## monoclinic FeZr3 (C2/m)
r²SCAN results
avg. spin mag. moment per Fe (own + induced): 1.09 Bohr magnetons

## Rb2WBr4F2 (C2/m)
r²SCAN+U+rVV10 results
avg. spin mag. moment per W (own + induced): 2 Bohr magnetons

## BiMnO4 (I41md)
r²SCAN results
avg. spin mag. moment per Mn (own + induced): 3.83 Bohr magnetons

## GdOBr (P4/nmm)
r²SCAN+rVV10 results
avg. spin mag. moment per Gd (own + induced): 7 Bohr magnetons

## orthorhombic CrTi2 (Cmcm)
r²SCAN results
remark: With all its spins parallel, the crystal lies 50 meV per spin above this order in r2SCAN, which is far less than in the model. So its spins don't follow the model, and none of these values can be relied on
avg. spin mag. moment per Cr (own + induced): 2.59 Bohr magnetons

## RaMn(PO4)2 (C2/m)
r²SCAN+U results
avg. spin mag. moment per Mn (own + induced): 3 Bohr magnetons

## monoclinic IrCuAsO6 (C2/c)
r²SCAN+U results
avg. spin mag. moment per Cu (own + induced): 1.6 Bohr magnetons
avg. spin mag. moment per Ir (own + induced): 1.4 Bohr magnetons

## monoclinic AlFeNa2Si4O12 (C2)
r²SCAN+U results
avg. spin mag. moment per Fe (own + induced): 5 Bohr magnetons

## V6AlAs (Pm-3)
r²SCAN results
avg. spin mag. moment per V (own + induced): 0.23 Bohr magnetons

## tetragonal Cu2YBaO5 (P4/mmm)
r²SCAN results
avg. spin mag. moment per Cu (own + induced): 1.06 Bohr magnetons

## orthorhombic FeZr3N (Cmcm)
r²SCAN results
avg. spin mag. moment per Fe (own + induced): 1.24 Bohr magnetons

## Pb3VBr8 (R-3m)
r²SCAN+U+rVV10 results
avg. spin mag. moment per V (own + induced): 3 Bohr magnetons

## tetragonal RuCaSrO4 (I4mm)
r²SCAN results
avg. spin mag. moment per Ru (own + induced): 1.99 Bohr magnetons

## tetragonal Sc3Y2 (I4/mmm)
r²SCAN results
avg. spin mag. moment per Y (own + induced): 0.60 Bohr magnetons

## ZrTiI6 (C2/m)
r²SCAN+U+rVV10 results
avg. spin mag. moment per Ti (own + induced): 2 Bohr magnetons

## RbKFe2Br8 (P-1)
r²SCAN+U+rVV10 results
avg. spin mag. moment per Fe (own + induced): 5 Bohr magnetons

## cubic CrSbTe (P213)
r²SCAN results
avg. spin mag. moment per Cr (own + induced): 3 Bohr magnetons

## tetragonal CoCu2Cl4 (I-42m)
r²SCAN+U results
avg. spin mag. moment per Co (own + induced): 3 Bohr magnetons

## orthorhombic PtNiCaO4 (Imma)
r²SCAN+U results
avg. spin mag. moment per Ni (own + induced): 2 Bohr magnetons

## monoclinic Ti2AlTe4 (C2/m)
r²SCAN results
avg. spin mag. moment per Ti (own + induced): 1.39 Bohr magnetons

## monoclinic OsNaH2Br8 (C2/m)
r²SCAN+rVV10 results
avg. spin mag. moment per Os (own + induced): 3 Bohr magnetons

## rhombohedral Cr3MnCu2O8 (R-3m)
r²SCAN results
avg. spin mag. moment per Mn (own + induced): 3.05 Bohr magnetons
avg. spin mag. moment per Cr (own + induced): 2.65 Bohr magnetons

## orthorhombic IrNiO4 (Cmmm)
r²SCAN results
avg. spin mag. moment per Ni (own + induced): 1.68 Bohr magnetons
avg. spin mag. moment per Ir (own + induced): 0.52 Bohr magnetons

## monoclinic VTiY2O6 (P21/c)
r²SCAN+U results
avg. spin mag. moment per V (own + induced): 3 Bohr magnetons

## orthorhombic AlMnCs2Te4 (Fddd)
r²SCAN+rVV10 results
avg. spin mag. moment per Mn (own + induced): 4 Bohr magnetons

## tetragonal AuFeO4 (I41md)
r²SCAN results
avg. spin mag. moment per Fe (own + induced): 4.59 Bohr magnetons

## CoFeRhSe4 (P4122)
r²SCAN results
avg. spin mag. moment per Fe (own + induced): 3.65 Bohr magnetons

## monoclinic FeCa5O6 (C2/m)
r²SCAN+U results
avg. spin mag. moment per Fe (own + induced): 4 Bohr magnetons

## trigonal CrZnAgF6 (P-31c)
r²SCAN+U results
avg. spin mag. moment per Cr (own + induced): 3 Bohr magnetons

## trigonal CsGdS2O8 (P-3)
r²SCAN results
avg. spin mag. moment per Gd (own + induced): 7 Bohr magnetons

## orthorhombic MnSeO4 (Cmcm)
r²SCAN+U results
avg. spin mag. moment per Mn (own + induced): 5 Bohr magnetons

## orthorhombic MnBa2O4 (Pna21)
r²SCAN+U results
avg. spin mag. moment per Mn (own + induced): 3 Bohr magnetons